Calculated properties

When Mg2AgGaSe3S (Cm) is calculated with HSE, the mean bond length at the S site for 4-fold coordination is 2.448 Å and the mean bond length at the Se site for 4-fold coordination is 2.557 Å.
We ran PET-OMat-S (machine-learned potential) on the orthorhombic TiSiGe(010) surface (Fdd2) (10.8 Å thick film) and found that its E_surf is 1.51 J m-2.
We ran r²SCAN on K substituting for Ti in cubic Laves phase TiCo₂ (1 out of 8) and found that its unit-cell edge length a is 6.660 Å, its average distance from the impurity site to the 16 nearest atoms is 2.923 Å and its change in average atomic volume is 3.778 %.
When monoclinic Cu₇IrAl₈O₁₆ (C2/m) (near configuration) is calculated with Hartree-Fock (remark: doubtful: the cells may be in different spin or electronic states, so their differences needn't come from the stated change), the calculated largest Eg near the Fermi energy is 4.682 eV and the calculated ε(lowest unoccupied) − ε(highest occupied) is 4.682 eV.
We ran r²SCAN on the neutral In vacancy (13-fold site) in orthorhombic Y₅Ir₂In₄ (Pbam) (relative to the pure elements, supercell of 44 atoms) and found that its E_form is 2.29 eV.
We ran DFT-LDA on the (100) surface of Ni3Ge (I4/mmm) (3.6 Å film) (remark: doubtful) and found that its DOS within ~0.2 eV of EF is 1.188 states/eV per atom.
We ran GGA-PBEsol on Ag substituting for Cu in monoclinic Cu₂SnTe₃ (Cm) (1 out of 10) and found that its energy of substitution is 0.09 eV.
We ran DFT-LDA on rhombohedral La₈SnBi₃Te₄ (R-3m) and found that its DOS within ~0.4 eV of EF is 0.475 states/eV per atom.
When the monoclinic La₂FeCoCGe₂(010) surface (Cm) (6.0 Å thick film) is calculated with GGA-PBEsol, the mean nearest-neighbour distance is 2.146 Å, the vertical distance between the film's topmost and bottommost nuclei is 4.236 Å and the minimum interatomic distance is 1.706 Å.
When the neutral Sr vacancy (site 4 of 5) in tetragonal Sr₁₄CaMg (P4/mmm) (relative to the pure elements, supercell of 32 atoms) is calculated with mBEEF (remark: doubtful: it includes the strain energy of another functional's geometry), the E_form is 1.19 eV.
We ran r²SCAN-L on a neutral Sb-on-P antisite in monoclinic In₆P₂As₃Sb (P2/m) (cell size N_atoms = 24) and found that its DOS within ~0.4 eV of EF is 0.457 states/eV per atom.
We ran r²SCAN on monoclinic MgPdAuZn₅ (C2/m) and found that its DOS within ~0.4 eV of EF is 0.291 states/eV per atom.